Simulation summary

Ti3VO6 (R3) by r²SCAN → volume 10.4 Å³ per atom
Sc2SiSe (R-3m), (10-10) facet, 10.9 Å film by HSE → calculated band gap 0.00 eV
BaGa4O7 (C2/c), neutral O vacancy (site 4 of 4), 24-atom cell, from the pure elements by r²SCAN → defect formation energy 4.89 eV
Cu2MnGaSe4 (I-42m) by PBEsol+DMFT → largest lasting moment of a d shell in the paramagnet 4.231 μB, largest instantaneous moment of a d shell 4.307 μB
Pt3Cu4Al (R3m) by rev-vdW-DF2 → density of states within about 0.4 eV of the Fermi level 0.556 states/eV per atom
Mn3Si2 (R-3m) by SCAN+rVV10 → density of states within about 0.4 eV of the Fermi level 0.599 states/eV per atom, spin polarisation near the Fermi level -43.04 %, largest spin moment on one atom 2.675 μB
NaScBi2O6 (R3) by SCAN (remark: doubtful: it includes the strain energy of another functional's geometry) → energy of formation -1.87 eV per atom
Al5InAs6 (P31m) by PET-OMat-S (machine-learned potential) → volume 24.4 Å³ per atom
Cs2CaI4 (I4/mmm), (100) facet, 6.0 Å film by r²SCAN → ionization potential 5.93 eV
Ca2PdZn7 (P-4m2), neutral zinc vacancy defect (site 5 of 5), 30-atom cell by AM05 → density of states within about 0.4 eV of the Fermi level 0.397 states/eV per atom
Ta3O7F (Cmmm), (010) surface, 5.3 Å film by GGA-PBEsol → electron affinity 3.47 eV
MnGaB (Cmmm), (110) facet, 5.5 Å film by HSEsol → calculated band gap 0.00 eV